compound, space group, case, theory, me* [mₑ]
Na2LiTlI4, Cmmm, -, MGGAC, 0.45
BaGa2O4, I41/a, -, HISS+SOC, 0.34
ZnSiN2, R-3m, -, MGGAC, 0.44
Rb2InLuS4, P2/m, -, PBEsol, 0.37
MgBePb2As4, I-4, -, HSE06, 0.04
LaIBr2, Cmc21, -, optB86b-vdW, 2.12
AlNbO4, I41md, -, SOGGA, 1.59
Ca3MgTe4, Pm-3m, -, PBEsol, 0.11
Na2Mg2SbP, P4/nmm, 2/2 SL, optB88-vdW, 0.15
NaTl2GaF6, P-3m1, -, r2SCAN, 0.65
BaBiPO6, P312, -, MS-PBEl, 0.50
KIrS2, R-3m, -, TASK, 0.53